Lu₄S₅O [#8] | PBE | mean distance from the Lu site to its first shell of neighbours: 2.642 Å
Lu₂TaPO₈ [#8] | PBE | mean distance from the Lu site to its first shell of neighbours: 2.341 Å
Lu₂GaAlS₅O [#8] | PBEsol | mean distance from the Lu site to its first shell of neighbours: 2.568 Å
Lu2GaAlO6 [Cm] | PBE (remark: doubtful) | mean distance from the Lu site to its first shell of neighbours: 2.198 Å